Simulation summary

Compound  System  Functional  Remark  Result
amorphous InGaZnO_x (In/Ga/Zn molar ratio 2/3/1)  O atom (bonded to 2 In and 1 Ga; 3.80 Å from the defect) at an O vacancy holding one H (charge +1; as H on metal; the missing O was bonded to 2 In, 1 Ga and 1 Zn; nearest metals Ga at 1.8 Å, In at 2.1 Å, Zn at 2.5 Å, In at 2.5 Å and In at 3.6 Å)  HSE06 on r2SCAN geometries  such values missed their lab check; a learned potential made the glass  C_Q(¹⁷O) 5.42 MHz
amorphous SiO₂ with one added Li atom  +1 charge state, average over supercells  r²SCAN  a learned potential made the glass  atoms-in-molecules charge of Li in the pre-migration state 0.92 e; total magnetization at the starting point of the migration path 0 Bohr magnetons; shortest interatomic distance to Li in the initial state of migration 1.94 angstrom; elastic strain energy of the glass network at the start of migration 0.53 eV